Computed values

At the DD-r2SCAN level, P at a substitutional site next to P at a substitutional site in Ge (lowest-energy structure taken separately for each charge) (remark: the pair may not be bound) shows a relaxation volume in charge state +1 with the Fermi level at the valence band maximum of -3.1 Å^3, a charge-state +1 relaxation volume, Fermi level pinned to the conduction band edge of 4.6 Å^3, a biaxial strain coefficient of the formation energy ((001) plane, tensile strain positive) in charge state +1, Fermi energy at the valence-band maximum of 19 meV/%, a lowest slope of formation energy vs. tensile strain among defect orientations, uniaxial stress along [110], charge +1, Fermi level at the valence band maximum of -28 meV/% and a maximum strain derivative of the defect formation energy over orientations, uniaxial tension along [110], charge state +1, Fermi level at the VBM of 46 meV/%.